crystal	symmetry	method	remark	energy of formation [eV per atom]
Si2Ge3	No. 166	PET-MAD-S 1.6 (machine-learned potential)	-	0.01
BiRuLaO6	No. 149	r2SCAN meta-GGA	-	-1.86
Sn2Ta2S7Se	No. 156	HSE06+D3(BJ)	-	-0.85
In8Au3Ag	No. 221	r2SCAN+rVV10	doubtful: it includes the strain energy of another functional's geometry	-0.23